DFT results

NbO-type molybdenum mononitride by HSE06 => D(E) averaged from about 0.2 eV below to about 0.2 eV above EF 0.278 states/eV per atom
Ba1 Mg1 O8 S2 in P-3m1, no. 164 by PBEsol (remark: doubtful) => reciprocal of the direction-averaged inverse hole effective mass 2.173 m_0